DFT results

isolated Zn adatom on Co(0001) by RPBE => distance to the nearest Co atom (at its lowest site) 2.51 Å, height above the clean surface's outermost atom (at its lowest site) 2.05 Å, Bader charge (at its lowest site) 0.16 e, magnitude of its Hirshfeld spin moment (at its lowest site) 0.03 μB, energy in the hcp hollow less that in the fcc hollow 0.025 eV